DFT results

Ge₂N₃Na [Cmc2₁] by HSE06 hybrid DFT -> calculated band gap 4.0 eV
SrRu2As2 [I4/mmm], (001) surface, another cut by DFT (PBE) -> surface energy per unit area 0.8 J/m²
neutral OV center in 3C-SiC with Sn at the cap site under (+0.1, +0.1, +2)% strain by r2SCAN with broken-symmetry determinants -> E_singlet − E_triplet 0.18 eV
N₅Ti₄ [C2/m] by DFT (PBE) -> magnetic moment 0.0 μ_B/atom